Calculated properties

When O2 Si1 [P3121, #152] (α-quartz structure, in tension along [2-1-13], other stresses relaxed) is calculated with RPBE (remark: not checked against measurements; the indices depend on the axes' setting, which may be turned 180° about c from the usual one; the crystal gives way abruptly), the engineering tensile strain at the peak stress is 27.5 %. We ran r²SCAN on C1 Ta1 [Fm-3m, #225] (in tension along [100], other stresses relaxed) (remark: not checked against measurements; in r2SCAN an instability sets in before the peak) and found that its engineering tensile strain at the peak stress is 15 %. We ran PBEsol on N1 Ti1 [Fm-3m, #225] (in tension along [221], other stresses relaxed) (remark: not checked against measurements; in r2SCAN an instability sets in before the peak) and found that its engineering tensile strain at the peak stress is 32.5 %. When Si2 W1 [I4/mmm, #139] (C11b structure, in tension along [101], other stresses relaxed) is calculated with RPBE (remark: not checked against measurements; in r2SCAN an instability sets in before the peak), the engineering tensile strain at the peak stress is 15 %. When Li1 O3 Ta1 [R3c, #161] (LiNbO3-type structure, in tension along [2-1-13], other stresses relaxed) is calculated with PBEsol (remark: not checked against measurements), the engineering tensile strain at the peak stress is 8.8 %. When GaAs [F-43m] (in tension along [111], other stresses relaxed) is calculated with PBEsol (remark: not checked against measurements), the engineering tensile strain at the peak stress is 16 %. We ran RPBE on Al1 Ru1 [Pm-3m, #221] (in tension along [211], other stresses relaxed) (remark: not checked against measurements; in r2SCAN an instability sets in before the peak) and found that its engineering tensile strain at the peak stress is 20 %. When In1 Sb1 [F-43m, #216] (in tension along [110], other stresses relaxed) is calculated with PBEsol (remark: not checked against measurements), the engineering tensile strain at the peak stress is 17.5 %. When Ru1 Si1 [Pm-3m, #221] (in tension along [100], other stresses relaxed) is calculated with PBEsol (remark: not checked against measurements; in r2SCAN an instability sets in before the peak), the engineering tensile strain at the peak stress is 10 %. We ran PBEsol on N1 Ta1 [P-6m2, #187] (WC-type structure, in tension along [10-11], other stresses relaxed) (remark: not checked against measurements) and found that its engineering tensile strain at the peak stress is 11.5 %. When Al1 Co1 [Pm-3m, #221] (in tension along [111], other stresses relaxed) is calculated with r²SCAN (remark: not checked against measurements; run without spin, though a magnetic state lies lower at the highest stress), the engineering tensile strain at the peak stress is 25 %. When Si [Fd-3m, #227] (in tension along [111], other stresses relaxed) is calculated with r²SCAN (remark: not checked against measurements), the engineering tensile strain at the peak stress is 17.5 %.